DFT results

optB88-vdW//rev-vdW-DF2 run on splitting of chemisorbed SiBrI into adsorbed SiBr and an iodine adatom on Si-terminated TaSi₂(10-12) (remark: the same calculation in rev-vdW-DF2 missed its lab check) finished: energy barrier for the surface reaction from the adsorbed initial state = 0.03 eV
PBEsol on r2SCAN geometries run on monoclinic HfO2(010) between Mo(110) electrodes, model's only Hf atom bonded to six O and one Mo in the monoclinic HfO2(010) in a stack (remark: atoms' shifts narrowly missed their lab check; one small model of the interface; the shift's zero is unsure by a few tenths of an eV; the frozen core made Hf's shifts 21% too large in test molecules) finished: initial-state Hf 4f binding-energy shift (relative to the mean line 3 to 5.5 Å from the metal in the monoclinic HfO2(010)) = -0.46 eV
r2SCAN run on tantalum phosphide in I4₁md, free-standing (112) nanofilm (thickness 0.65 nm), 6-atomic-layer slab, asymmetrically terminated, topmost layer Ta, 300 K, J ∥ [1-10] (remark: not checked against measurements; magnetic here, unlike the bulk, perhaps spuriously; functionals differ widely on its moments) finished: ballistic conductance per unit width at E − E_F = -0.2 eV = 1.55 G₀/nm, ballistic conductance per unit width at E − E_F = -0.1 eV = 1.46 G₀/nm, ballistic conductance per unit width at E − E_F = +0.1 eV = 1.94 G₀/nm, ballistic conductance per unit width at E − E_F = +0.2 eV = 2.16 G₀/nm
r2SCAN+rVV10//rev-vdW-DF2 run on the reaction cyclo[C(CH3)(O)CHCHCHCH]* → (MeCp)* + O* on Ir(211) (remark: the same calculation in rev-vdW-DF2 missed its lab check) finished: energy barrier for the surface reaction from the adsorbed initial state = 1.16 eV
harmonic transition-state theory on r2SCAN+rVV10//rev-vdW-DF2 run on the reaction CH2CH* → C2H2* + H* on Si-terminated PtSi(011) (axes b < a < c) (remark: the same calculation in rev-vdW-DF2 missed its lab check on barriers) finished: log10(k_f/s⁻¹) at 200 °C = -2.3, log10(k_f/s⁻¹) at 300 °C = 0.2, log10(k_f/s⁻¹) at 400 °C = 1.9, log10 of the reverse rate constant in s⁻¹ at 300 °C, per site at unit coverages = -1.4
one-shot HSE06 on r2SCAN+rVV10 orbitals and geometries run on a free-standing (010) film of 2 cation layers cut from polar orthorhombic (Pca21) Hf0.5Zr0.5O2, polar axis c, Hf and Zr in alternate planes, in-plane lattice relaxed, with areas as cut, bare (remark: not checked against measurements; the film left that phase as it relaxed, and what it became depends on the search) finished: surface excess energy per unit area relative to the parent crystal, averaged over both sides = 1.545 J/m^2, relative energy ΔE referenced to monoclinic P21/c bulk = 1347.1 meV per cation
r2SCAN+rVV10 run on amorphous phase of InGaZnO₄, reaction In-O + H2O → In-OH + H-O of one molecule with one In-O bond, one In–O bond (2.13 Å, chosen for a low saddle-point energy), In under attack 5-fold coordinated by O, leaving O shared by 1 Ga and 2 In at 94° and 120° to the bond (remark: a learned potential made the glass; the attacked bond doesn't fully break) finished: zero-point energy (ZPE) contribution to the transition state energy, referenced to the isolated molecule and the empty glass = 0.01 eV
PBEsol run on alpha-titanium in P6₃/mmc, Oᵢ diffusion, path: the lowest for long-range travel (remark: this method missed its lab check) finished: lowest principal value of the elastic dipole difference, saddle point minus orientation-averaged ground state (positive = expansive) = 1.9 eV, intermediate principal value of the saddle-point elastic dipole tensor relative to the orientation-averaged ground state (positive = expansive) = 3.1 eV, highest principal value of the activation elastic dipole tensor (saddle point minus orientation-averaged ground state, positive for expansion) = 4.9 eV
HSE06 run on bixbyite indium sesquioxide, indium–oxygen divacancy, charge 0, spin 1/2, on the In site with 6 O at a mean 2.19 Å, about C1 symmetry, nucleus: In with 6 O at 2.13 to 2.24 Å, 4.74 Å from the atom with the most spin (remark: this charge is never the stable one; the isotropic part lacks core polarization) finished: indium-115 isotropic HFC constant = -25.0 MHz, axial hyperfine parameter b for indium-115 (with A∥ = a + 2b) = 1.61 MHz
transition-state theory on rev-vdW-DF2//r2SCAN+rVV10 run on clean (110) facet of W, reaction Zr(NMe2)4 → C8H23N4Zr* + H* (by C-H scission; Zr(NMe2)4 = tetrakis(dimethylamido)zirconium) at a full inhibitor layer of aniline (bound by aniline → C6H6N* + ½ H2; 2.0 per nm²), less one molecule per cell,, 1.48 nm² surface unit cell, gas-phase pressure of 10 Pa (remark: not checked against measurements; from a constrained structure, not a true saddle; with estimated vibrations) finished: Arrhenius activation energy referenced to the adsorbed state at 250 °C = 0.22 eV, decadic logarithm of the rate coefficient in s⁻¹ for reaction out of the adsorbed state at 250 °C = 11.0, log10(k_rev/s⁻¹) at 250 °C = -0.9, log10 of the reaction probability at 250 °C = 0.0
r2SCAN+rVV10 run on short-circuited SrRuO₃/PbTiO₃/SrRuO₃ (001) capacitor with a tetragonal P4mm film and SrO-terminated electrodes, 17 cation planes thick, ending in TiO2, cubic perovskite SrRuO3 strained to fit the film, abrupt single-domain model, with Zr in place of all the outermost cations at its top interface, polarized away from the top interface, planes counted from the interface that the polarization points away from (remark: not checked against measurements) finished: N(E_F) in cation plane 7 = 1e-06 per eV per cation, N(E_F) in cation plane 8 = 6.8e-06 per eV per cation, N(E_F) in cation plane 9 = 9.7e-06 per eV per cation, N(E_F) in cation plane 10 = 6e-05 per eV per cation, N(E_F) in cation plane 11 = 0.00088 per eV per cation, N(E_F) in cation plane 12 = 0.00060 per eV per cation
HISS run on interstitial oxygen in amorphous indium gallium oxide (In:Ga = 1:5), site relaxing to a peroxide at q = 0, d(O–Ga) = 1.89 Å and d(O–In) = 2.19 Å on the first O, d(O–Ga) = 1.92, 1.99 Å on the second (remark: a learned potential made the glass; not checked against measurements, and a related check on crystals missed; one site in one model) finished: transition level ε(0/2-) measured down from the CBM = 1.75 eV, transition level ε(0/2-) measured from the VBM = 2.42 eV